Simulation summary

We ran ωB97X-D3(BJ) on gaseous SnCl(OH)⁺ (doublet, cation of: chloro(hydroxo)tin) and found that its harmonic vibrational frequency of mode 1 of 6 (ascending order) is 130 cm⁻¹, its harmonic vibrational frequency of mode 2 of 6 (ascending order) is 336 cm⁻¹, its harmonic vibrational frequency of mode 3 of 6 (ascending order) is 411 cm⁻¹, its harmonic vibrational frequency of mode 4 of 6 (ascending order) is 628 cm⁻¹, its harmonic vibrational frequency of mode 5 of 6 (ascending order) is 797 cm⁻¹ and its harmonic vibrational frequency of mode 6 of 6 (ascending order) is 3794 cm⁻¹. When an interstitial C atom in tetragonal TiAl intermetallic (P4/mmm) (most stable site, C next to 2 Al and 4 Ti) is calculated with r2SCAN (remark: run without spin, though r2SCAN would give the crystal moments), the smallest ħω of the three localized C modes in a rigid host lattice is 75 meV, the second-lowest of the three local vibrational mode energies of C (host atoms fixed) is 78 meV and the ħω_max of the three C modes (fixed host) is 78 meV. When pyridine adsorbed on Si(100)-(2×1), with one OH and one H on each dimer, and every OH on the same side of the row (coverage 0.85 per nm², intact) is calculated with r2SCAN+rVV10, the O-H(surf)···N hydrogen bond length (shortest, H···N) is 1.62 Å. When CH3NC(CH3)NC(ads) → CH2NC(CH3)NC(ads) + H(ads) on the Ni(111) surface is calculated with RPBE//rev-vdW-DF2 (remark: not checked against measurements), the ΔE of reaction with adsorbates at infinite separation is 0.33 eV. We ran HSE06 on Au at the Si position in beta-Si3N4 (net spin 0 μB at charge -1 and 1 μB at charge -2, in a metastable form at charge -2) (remark: the spin is unsure; such values missed their lab check) and found that its luminescence band width at 0 K for capture of an electron by the defect with charge -1 is 0.49 eV and its PL band width W(0 K) for hole capture by the -2 state is 0.48 eV. When a Cl atom (bonded to 3 Ru of the surface) of reacted SiCl4 (split into Cl3Si (on Ru) and Cl (on Ru)) on bare Ru(0001) (coverage 0.99 per nm²) is calculated with r2SCAN on r2SCAN+rVV10 geometries (remark: other products may be lower), the initial-state Bader charge of Cl (no core hole) is -0.47 e, the Bader charge on Cl in the core-hole state, including the charge of the hole is -0.03 e and the increase in the adsorbate's Bader electron population with the core hole (an overestimate of the charge transfer) is 0.62. We ran transition-state theory with Eckart tunneling on ωB97M-V//ωB97X-D3(BJ) on the gas-phase protolysis WH2Cp2 + N2H4 → WH2(NH2NH)Cp + CpH (remark: this method missed its lab check on rates) and found that its common logarithm of the high-pressure limiting rate coefficient in cm³ molecule⁻¹ s⁻¹ at 100 °C is -36.3, its common logarithm of the high-pressure limiting rate coefficient in cm³ molecule⁻¹ s⁻¹ at 200 °C is -31.7, its common logarithm of the high-pressure limiting rate coefficient in cm³ molecule⁻¹ s⁻¹ at 300 °C is -28.7 and its common logarithm of the high-pressure limiting rate coefficient in cm³ molecule⁻¹ s⁻¹ at 400 °C is -26.5. When an O atom (bonded to 2 In and 1 Zn at 1.97 to 2.11 Å) in a-In–Ga–Zn–O with cation ratio In:Ga:Zn = 3:1:2 (defect-free, quenched sample 7) is calculated with r2SCAN (remark: such values missed their lab check; a learned potential made the glass), the nuclear quadrupole coupling constant C_Q of ¹⁷O is 4.42 MHz and the asymmetry parameter η of the electric field gradient tensor is 0.57. We ran HSE06 on oxygen vacancy with incorporated hydrogen near the interface of amorphous SiO2 on amorphous InGaZnO4, model 2 (3.2 Å into the amorphous InGaZnO4 from interface 1) (remark: one site in one model; a nearby site is lower; a lower state of another sort isn't counted; a lower structure may be missing; the passivant doesn't stay bonded at the defect; binding against interstitial H probably comes from the glass's unlike sites, not an attraction; includes a wider rearrangement of the stack; an unsure charge correction; not checked against measurements) and found that its hydrogen binding energy with respect to interstitial H 5.0 Å into amorphous InGaZnO4 (positive = bound), Fermi level in the middle of the amorphous InGaZnO4 band gap is 1.75 eV. We ran r2SCAN+rVV10//rev-vdW-DF2 on H2* + Cl* → HCl* + H* on an Al/Sc-terminated Al3Sc(111) slab (remark: not checked against measurements) and found that its ΔE of reaction with adsorbates at infinite separation is 1.20 eV. We ran vdW-DF2 on AlMe2Cl adsorbed on bare Cu(110) (coverage 0.93 per nm², intact) and found that its shortest adsorbate–surface Al–Cu distance is 2.74 Å. We ran r2SCAN+rVV10 on InMe3 adsorbed on dried amorphous SiO2, with strained, exposed Si and 1.4 free OH per nm² (coverage 0.69 per nm², intact) (remark: one small patch, and a learned potential made the glass; the surface is metastable, as it has a lower form; at best metastable, as a reacted form is lower in r2SCAN+rVV10) and found that its sum of the net atomic Bader charges over the adsorbate is 0.01 e and its vacuum level shift upon adsorption is 0.09 eV. When a surface Hf atom (bonded to 6 O, and to N of the adsorbate; 1.8 Å below the adsorbate-free surface's top heavy atom; one of 2 alike) beside the adsorbed product of the step O-Hf(NMe2)3* + O3 → O-Hf(NMe2)2(NMeCH2-OOOH)* (earlier: Hf(NMe2)4 binds at O-H and loses NMe2 as HNMe2) on hydroxylated monoclinic HfO2(-111) surface (2.3 terminal OH/nm², 2.3 bridging OH/nm²) (coverage 0.76 per nm²) is calculated with PBEsol ΔSCF on r2SCAN+rVV10 geometries (remark: its lab check passed, but had no case like this; the product may have lower forms; less sure for a transition metal in a compound), the Hf 4f7/2 core-level shift with respect to the substrate line is 0.01 eV. We ran PBEsol + defect scattering theory on the Mo self-interstitial in tetragonal MoSi2 (molybdenum silicide) (I4/mmm) (remark: not checked against measurements; only the initial slope, as a whole at.% may add far less; a host atom left its site as it relaxed) and found that its direction-averaged residual resistivity per atomic percent in the dilute limit is 175 μΩ cm per at.%. We ran ωB97M-V//ωB97X-D3(BJ) on the gas-phase dissociative ionization e⁻ + GeH2(OH) → GeH(OH)⁺ + H + 2 e⁻ (remark: not checked against measurements) and found that its thermochemical onset at 0 K is 10.74 eV. When C at the Si position in cubic CoSi2 (cobalt silicide) (Fm-3m) is calculated with PBEsol (remark: not checked against measurements; may not be converged with the cell's size), the formation energy relative to the most stable C site in the extreme Co-rich limit, where a native defect has zero formation energy is 0.69 eV, the formation energy relative to the most stable C site in the extreme Si-rich limit, where a native defect has zero formation energy is 1.97 eV and the E_f − E_f,min for C sites at mid-range chemical potentials is 1.33 eV. We ran rev-vdW-DF2 on ring-closed CH(SiH)CHCHCHCH adsorbed on the silicon-terminated (10-12) face of NbSi2 and found that its largest C-C bond length inside the adsorbate is 1.56 Å. When an O atom (neighbours In at 2.11 Å (which has 5 O), In at 2.18 Å (6 O), In at 2.18 Å (6 O), In at 2.46 Å (6 O)) in a-In–Ga–Zn–O with cation ratio In:Ga:Zn = 2:1:2 (defect-free, quenched sample 2, 1 eV broadening, energy scale calibrated to ZnO's measured peak) is calculated with r2SCAN with half a core hole (remark: such values missed their lab check; a learned potential made the glass), the O K-edge absorption threshold (taken at a cross-section of 0.25 Mb) is 531.37 eV, the spectral centroid Ec of the oxygen K-edge absorption in the range 528 to 548 eV is 538.11 eV, the O K-edge NEXAFS peak position (1st of 3) is 533.5 eV, the energy of the 2nd of 3 peaks in the O K-edge XANES is 537.3 eV and the oxygen K-edge NEXAFS peak position (3rd peak out of 3) is 539.2 eV. We ran LAK on r2SCAN geometries on an H atom (neighbours Ga at 1.78 Å (which has 5 O); nearest O at 2.40 and 2.46 Å) with the most spin in its sphere at interstitial H (charge 0; as H on metal; nearest metals Ga at 1.8 Å, Ga at 2.5 Å, Zn at 2.7 Å, Zn at 3.1 Å and Zn at 3.3 Å) in a-In–Ga–Zn–O with cation ratio In:Ga:Zn = 1:3:6 (remark: a learned potential made the glass; this form is never the stable one in HSE06) and found that its one-third of the trace of the ¹H hyperfine tensor is 870 MHz, its principal ¹H hyperfine coupling constant of least magnitude is 866 MHz, its principal hyperfine parameter Aii of ¹H (second largest in magnitude) is 868 MHz and its strongest principal hyperfine coupling to the hydrogen-1 nucleus is 874 MHz. We ran CCSD(T)//ωB97X-D3(BJ) on dissociative ionization of gaseous WOCl3 into WCl3 + O⁺ + 2 e⁻ by electron impact (remark: not checked against measurements; some of this molecule's thresholds have a large triples correction) and found that its thermochemical onset at 0 K is 20.56 eV. We ran RPBE//rev-vdW-DF2 on the surface dissociation step CH3N(CH)CH3* + * → CH3N(C)CH3* + H* on Al/Ni-terminated NiAl(110) and found that its activation barrier relative to the adsorbed reactant is 0.58 eV. We ran RPBE//r2SCAN+rVV10 on the etch step CHF3(g) → CHF2 (on 2 Co) + F (on 3 Co) (CHF3 breaking its C-F bond) on pristine Co(0001) surface (0.84 nm² cell) (remark: not checked against measurements) and found that its adsorption energy before reaction (negative if bound) is 0.16 eV and its ΔE_rxn (separated reactants → product) is 0.55 eV. When Si impurity in hexagonal NbN (niobium nitride) (P-6m2) (rich limits set by the pure elements or spontaneous vacancies, ignoring other compounds) is calculated with RPBE on r2SCAN geometries (remark: the same calculation in r2SCAN missed its lab check), the equilibrium Ea for Nb-vacancy-assisted diffusion from the ground-state site, Nb-rich is 5.89 eV, the equilibrium activation energy for diffusion by the N vacancy mechanism, relative to its most stable site (Nb-rich limit) is 4.76 eV, the equilibrium activation energy for diffusion by the Nb vacancy mechanism, relative to its most stable site (N-rich limit) is 3.05 eV and the equilibrium Ea for N-vacancy-assisted diffusion from the ground-state site, N-rich is 9.55 eV. When the aqueous half-reaction [Fe(CN)3(H2O)3] + e⁻ ⇌ [Fe(CN)3(H2O)3]⁻ (ligand, in any protonation state: cyanide) is calculated with ωB97M-V/C-PCM//B3LYP-D4 with no outer waters and a literature proton hydration energy (remark: the same calculation in ωB97M-V/SMD missed its lab check; a species may have a lower form), the standard electrode potential vs SHE is 1.11 V. We ran r2SCAN on fluorine substituting for oxygen in amorphous gallium zinc oxide with Ga:Zn = 1:1 (charge -1, as a fluoride ion, with two electrons trapped near it, with F bonded to Ga at 2.03 Å, Zn at 2.12 Å, Zn at 2.19 Å, Zn at 2.41 Å) (remark: a learned potential made the glass; in a larger cell the conduction band may take its electrons) and found that its highest defect-mode frequency in the harmonic, fixed-host approximation is 325 cm⁻¹ and its Bader charge of that F is -0.81 e. We ran LC-ωPBE-D3(BJ)/SMD//B3LYP-D4 on the aqueous cleavage of the Mo-O bond of MoO2(OH)-OMoO2OH (a cluster model of MoO3) by HCl (3 further explicit waters, etchant at 1 mol/L, its parts already together, a path on which the metal first binds the new group) (remark: this method missed its lab check; includes the metal's uptake of water; the metal may hold too few waters; forms with a further bridge, which can be much lower, were left out) and found that its G(reactant complex) − G(separated reactants) at 25 °C is 2.4 kJ/mol, its Gibbs free energy of the first transition state (Mo-Cl bond formation) relative to the separated reactants at 25 °C is 20.9 kJ/mol, its relative free energy ΔG of IM1 at 25 °C (bond still intact, new ligand other than water at the metal centre, separated reactants taken as zero) is -16.8 kJ/mol, its G(TS2) − G(separated reactants) for H transfer at 25 °C is 16.4 kJ/mol, its ΔG of the second intermediate vs. separated reactants (bond intact, new ligand other than H2O on the metal, 25 °C) is 16.6 kJ/mol and its ΔG‡ for Mo-O bond cleavage via TS3 measured from the separated reactants at 25 °C is 72.3 kJ/mol. We ran harmonic transition-state theory on RPBE//rev-vdW-DF2 on CHCHCCCHO* → CCCHO* + C2H2* on Mo(321) and found that its log10(k1/s⁻¹), forward step, T = 200 °C is 8.0, its log10(k1/s⁻¹), forward step, T = 300 °C is 8.9, its log10(k1/s⁻¹), forward step, T = 400 °C is 9.5 and its common logarithm of the rate constant of the back reaction in s⁻¹ per site, at 300 °C and unit coverages is 1.3. We ran r2SCAN with HSE06 band edges + a polaron self-interaction correction on Na at the Ga position in rhombohedral ZnInGaO4 (zinc indium gallium oxide) (R3m) (with the pure elements as reservoirs) (remark: not checked against measurements) and found that its defect formation energy at mid-gap is 4.39 eV and its thermodynamically stable charge state at EF = E_VBM + Eg/2 is -1 e. When the gas-phase ion-pair formation e⁻ + Mo(NtBu)2Br2 → Mo(NtBu)Br2⁻ + NtBu⁺ (rearranged) + e⁻ is calculated with B2GP-PLYP-D3(BJ)//ωB97X-D3(BJ) (remark: not checked against measurements; the double hybrid and the other functionals disagree; a ground state's spin is unsure), the thermochemical onset at 0 K is 9.70 eV. When the vacancy-H pair (V_O–H_i) in anatase TiO2 (charge +1, atom: Ti with 5 O at 1.84 to 1.98 Å and 1 H at 2.03 Å, 2.0 Å from the defect) is calculated with HSE06 ΔSCF on r2SCAN geometries (remark: such values missed their lab check, which had only other elements; the H fills the vacancy), the Ti 2p core-electron binding energy shift (ΔCEBE) relative to the pristine lattice is -0.18 eV. We ran rev-vdW-DF2//r2SCAN+rVV10 on the reaction WCl5 → WCl4* + Cl* at a full inhibitor layer of acetic acid (bound by AcOH → C2H3O2* + ½ H2; 5.6 per nm²) on bare TiN(100) slab (1.78 nm² cell) (remark: not checked against measurements; a higher saddle may lie on the way; the adsorbed precursor is ionized, so this holds only at about one per cell) and found that its Ea from the adsorbed state is 2.94 eV. When AlH3I adsorbed on Al-terminated θ-CuAl2(001) is calculated with rev-vdW-DF2, the Bader net charge Q_ads is -1.15 e, the change in work function due to adsorption of one adsorbate per 1.46 nm² is 0.15 eV and the maximum harmonic vibrational wavenumber of the adsorbate is 1359 cm⁻¹.